With r2SCAN meta-GGA, we obtain for an ordered substitutional alloy with In occupying 1/16 of the Si sites in Si (No. 227) (electrically neutral F$\bar{4}$3m cell of Si$_{15}$In, tensile test along [111], fully relaxed apart from the imposed strain) a true tensile stress σ at ε = 1% of 1.21 GPa, a true tensile stress σ at ε = 2.5% of 3.13 GPa, a true tensile stress σ at ε = 5% of 6.70 GPa, a true tensile stress σ at ε = 7.5% of 10.2 GPa, a true tensile stress σ at ε = 10% of 13.4 GPa and a true tensile stress σ at ε = 12.5% of 16.0 GPa.
With RPBE, we obtain for Mo (No. 229) (strained along the (100) plane normal, no lateral cell relaxation) (remark: past the first instability in r2SCAN) a true tensile stress σ at ε = 30% of 40.9 GPa and a true tensile stress σ at ε = 33% of 40.4 GPa.
Calculations on an ordered substitutional alloy with Sc occupying 1/2 of the Ga sites in GaN (No. 186) (B4 parent lattice, cell formula GaScN$_{2}$, cell symmetry P3m1, total charge 0, complete (0001) planes of Sc, [0001] tensile test under uniaxial stress conditions) with RPBE yield a true tensile stress σ at ε = 15% of 21.2 GPa, a true tensile stress σ at ε = 17.5% of 21.7 GPa, a true tensile stress σ at ε = 18.8% of 21.4 GPa and a true tensile stress σ at ε = 20% of 20.7 GPa.
Calculations on SrTiO3 (Pm-3m) (cubic perovskite structure, in tension along [100], other stresses relaxed) with r2SCAN meta-GGA (remark: in r2SCAN the structure is unstable, or nearly so, even before it's strained) yield a true tensile stress σ at ε = 1% of 2.86 GPa, a true tensile stress σ at ε = 2.5% of 6.66 GPa, a true tensile stress σ at ε = 5% of 11.8 GPa, a true tensile stress σ at ε = 7.5% of 15.8 GPa, a true tensile stress σ at ε = 10% of 18.8 GPa and a true tensile stress σ at ε = 12.5% of 21.1 GPa.
Calculations on AlRu (No. 221) (strained along the (110) plane normal, no lateral cell relaxation) with RPBE (remark: past the first instability in r2SCAN) yield a true tensile stress σ at ε = 18% of 31.3 GPa, a true tensile stress σ at ε = 21% of 32.6 GPa, a true tensile stress σ at ε = 24% of 33.2 GPa, a true tensile stress σ at ε = 27% of 33.1 GPa and a true tensile stress σ at ε = 30% of 32.4 GPa.
Calculations on AlN (No. 186) (wurtzite-type, stretched along [2$\bar{1}$$\bar{1}$3] with transverse and shear stresses relaxed to zero) with RPBE yield a true tensile stress σ at ε = 1% of 2.83 GPa, a true tensile stress σ at ε = 2.5% of 6.96 GPa, a true tensile stress σ at ε = 5% of 13.5 GPa, a true tensile stress σ at ε = 7.5% of 19.5 GPa, a true tensile stress σ at ε = 10% of 24.9 GPa and a true tensile stress σ at ε = 12.5% of 29.6 GPa.
Calculations on AsIn (No. 216) (under [100] uniaxial tensile stress) with RPBE yield a true tensile stress σ at ε = 30% of 11.6 GPa, a true tensile stress σ at ε = 32.5% of 11.7 GPa, a true tensile stress σ at ε = 35% of 11.5 GPa and a true tensile stress σ at ε = 37.5% of 11.0 GPa.
Calculations on NiAl (Pm-3m) (in tension along [110], other stresses relaxed) with RPBE (remark: past the first instability in r2SCAN) yield a true tensile stress σ at ε = 10% of 15.9 GPa, a true tensile stress σ at ε = 12.5% of 18.4 GPa, a true tensile stress σ at ε = 15% of 20.2 GPa, a true tensile stress σ at ε = 17.5% of 21.5 GPa, a true tensile stress σ at ε = 20% of 21.8 GPa and a true tensile stress σ at ε = 22.5% of 21.7 GPa.
Calculations on C (No. 227) (under [100] uniaxial tensile stress) with DFT (PBEsol) yield a true tensile stress σ at ε = 15% of 133.1 GPa, a true tensile stress σ at ε = 17.5% of 149.6 GPa, a true tensile stress σ at ε = 20% of 164.0 GPa, a true tensile stress σ at ε = 22.5% of 176.6 GPa, a true tensile stress σ at ε = 25% of 187.5 GPa and a true tensile stress σ at ε = 27.5% of 196.6 GPa.
With DFT (PBEsol), we obtain for MoSi2 (I4/mmm) (C11b structure, in tension along [110], other stresses relaxed) a true tensile stress σ at ε = 1% of 4.33 GPa, a true tensile stress σ at ε = 2.5% of 10.3 GPa, a true tensile stress σ at ε = 5% of 18.9 GPa, a true tensile stress σ at ε = 7.5% of 25.8 GPa and a true tensile stress σ at ε = 10% of 31.1 GPa.
Calculations on InP (No. 216) (stretched along [100] with all other stress components relaxed to a constant 8 GPa hydrostatic pressure, stress and strain in excess of their hydrostatic values) with r2SCAN meta-GGA yield a true tensile stress σ at ε = 15% of 12.2 GPa and a true tensile stress σ at ε = 17.5% of 14.7 GPa.
Calculations on NTa (No. 225) (under [111] uniaxial tensile stress) with RPBE (remark: in r2SCAN the structure is unstable, or nearly so, even before it's strained) yield a true tensile stress σ at ε = 15% of 18.6 GPa, a true tensile stress σ at ε = 17.5% of 24.7 GPa, a true tensile stress σ at ε = 20% of 32.3 GPa, a true tensile stress σ at ε = 22.5% of 40.4 GPa, a true tensile stress σ at ε = 25% of 48.5 GPa and a true tensile stress σ at ε = 27.5% of 56.2 GPa.